Within HSE, a vacant Si site with added H near the interface between amorphous SiO<sub>2</sub> and the amorphous InGaZnO<sub>4</sub> beneath it (1.8 Å into the amorphous SiO2 from interface 1) (remark: one site in one model; a metastable level; the passivant doesn't stay bonded at the defect; includes a wider rearrangement of the stack; its depth differs with its charge; a broken-symmetry spin state; this method missed its lab check) is found to have a thermodynamic transition level ε(+3/+2) relative to the valence band maximum of amorphous InGaZnO<sub>4</sub> of 0.67 eV.
Al on Ga's site near the interface of amorphous HfO2 on amorphous InGaZnO4 (2.9 Å into the amorphous InGaZnO4 from interface 1) was studied in HISS (remark: one site in one model; a metastable level in HSE06; involves a charge at which the stack's own anions bond to each other; the same calculation in HSE06 missed its lab check), where its thermodynamic transition level ε(+2/+1) relative to the valence band maximum of amorphous InGaZnO<sub>4</sub> equals 1.76 eV.
Within r²SCAN, C on O's site near the interface of amorphous Al2O3 on amorphous InGaZnO4 (0.1 Å into the amorphous InGaZnO4 from interface 2) (remark: one site in one model; one charge is only metastable; the same calculation in HSE06 missed its lab check) is found to have a thermodynamic transition level ε(0/-1) relative to the valence band maximum of amorphous InGaZnO<sub>4</sub> of 2.69 eV.